Calculated properties

Within LAK + Landauer transport, Ag substituting for Ni at the Σ3 (112)[1-10] symmetric tilt grain boundary in CsCl-type NiAl (1.24 solute atoms per nm²) (remark: the same calculation in r2SCAN missed its lab check on pure metals' clean boundaries; may not be converged) is found to have a solute contribution to the specific grain boundary resistance of 0.005 fΩ m², a specific resistance of 0.311 fΩ m², a mean electron reflection probability of 24.5 % and a G/A (Landauer) of 0.7889 ×10¹⁵ S/m².
the aqueous transformation of the reactants HCl and Ga(OH)₂(OGaF₂(H₂O))(H₂O) into the products GaF₂Cl(H₂O) and Ga(OH)₃(H₂O) (1 molar in pure water, molecules treated as undissociated, explicit solvent omitted) was studied in r²SCAN-D4/SMD//B3LYP-D4 (remark: checked against only a few measurements), where its Gibbs free energy change for the reaction at 25 °C equals -17.7 kJ/mol.
Within r²SCAN+rVV10, a Cr atom (bonded to 2 O and 2 Cl) of gaseous dichlorodioxochromium (CrO2Cl2) (single molecule in vacuum) is found to have a r(Cr-O) of 1.55 Å and a r(Cr-Cl) of 2.11 Å.
Within ωB97X-D3(BJ), gaseous SnCl⁺ (singlet, cation of: tin monochloride) is found to have a distance between the tin and chlorine atoms of 2.247 Å.